With DFT-r2SCAN, we obtain for Zn6Ac2Si3 (P-62m) a colour parameter L* of 81, a redness (a*) of -1, a CIE b* of -2 and a C* value in CIELAB color space of 2.
With r2SCAN+rVV10, we obtain for YLa2Te4 (Imma) a colour parameter L* of 61, a redness (a*) of -4, a CIE b* of 1 and a C* value in CIELAB color space of 4.
With DFT-r2SCAN, we obtain for MgRh2Sn (P4/mmm) a colour parameter L* of 76, a redness (a*) of 0.00, a CIE b* of 0.00 and a C* value in CIELAB color space of 0.00.
Calculations on Bi2Au (P-3m1) with r2SCAN+rVV10 yield a colour parameter L* of 93, a redness (a*) of -2, a CIE b* of 0.00 and a C* value in CIELAB color space of 2.
With DFT-r2SCAN, we obtain for Zn3PtMg (Cmcm) a colour parameter L* of 87, a redness (a*) of -2, a CIE b* of 6 and a C* value in CIELAB color space of 7.
With DFT-r2SCAN, we obtain for Ni2YLa (Pmc21) a colour parameter L* of 79, a redness (a*) of 0.00, a CIE b* of 0.00 and a C* value in CIELAB color space of 0.00.
Calculations on mooihoekite (Fe9Cu9S16) with DFT-r2SCAN yield a colour parameter L* of 75, a redness (a*) of -5, a CIE b* of 8 and a C* value in CIELAB color space of 9.
Calculations on Au2Pd7Sr3 (R-3m) with DFT-r2SCAN yield a colour parameter L* of 80, a redness (a*) of 0.00, a CIE b* of 6 and a C* value in CIELAB color space of 6.